Calculated properties

crystal  symmetry  system  theory  remark  result
O vacancy with 2 N in place of 2 O beside it near the interface of amorphous Al2O3 on β-Ga2O3(-201)  -  distance from interface 1 into the amorphous Al2O3: 1.1 Å  TASK  one site in one model; one charge is only metastable; the defect moves or rebonds away from this site; includes a wider rearrangement of the stack; the same calculation in HSE06 missed its lab check  (0/-1) defect level above EV of β-Ga2O3 5.36 eV; (0/-2) defect level above EV of β-Ga2O3 4.79 eV
bimolecular gas-phase exchange WH(O)Cl3 + AlH3 → WH2(O)Cl2 + AlH2Cl  -  -  r2SCAN-D4//ωB97X-D3(BJ) (ωB97X-V for some structures)  not checked against measurements  enthalpy of activation at 298 K (singlet pathway, from separated reactants) -10.4 kJ mol⁻¹
a bilayer of H-WSTe (Te-W-S from the bottom) on H-WSTe (S-W-Te from the bottom) in AbA BaB stacking  -  sites lettered from the bottom, anions in capitals  rev-vdW-DF2 with spin-orbit coupling  not checked against measurements  absolute Γ-point VBM position (referenced to the vacuum above) -5.869 eV; layer 1 character of the valence-band maximum (bottom layer = 1) 50 %; layer 2 character of the valence-band maximum (bottom layer = 1) 50 %; CBM at 0.59 of Γ→K vs. vacuum (top surface) -4.897 eV; fraction of the CBM probability density in layer 1 from the bottom 50 %; fraction of the CBM probability density in layer 2 from the bottom 50 %
ordered In0.25Al0.75As  P-43m, cubic  carbon atom occupying an aluminum lattice site (C_{Al}), atomically ordered alloy  DD-RSH-CAM  a charge may not be stable; this method missed its lab check  (2-/1-) double acceptor level above the valence band 2.17 eV; (2-/1-) double acceptor level below the conduction band 0.09 eV